First-principles data

Pb2 Sr1 Te3(10-10) (#164), film thickness 11.9 Å by HISS => calculated band gap 1.4 eV
triclinic CuWO4 (P-1), Ti substituting for Cu, 1 in 4 by PBEsol (remark: not the ground state) => lattice constant a 4.632 Å, lattice constant b 4.900 Å, lattice constant c 5.736 Å, mean distance from the doped site to its 4 nearest neighbours 1.923 Å, change in volume per atom -1.897 %
nickel gallate (#141) by PBEsol => density of states within about 0.4 eV of the Fermi level 0.438 states/eV per atom, spin polarisation near the Fermi level -99.95 %, largest spin moment on one atom 1.491 μB
Al5 Co2 Ni1 Ru2(11-20) (#166), film thickness 4.1 Å by PBEsol => surface energy 2.5 J/m²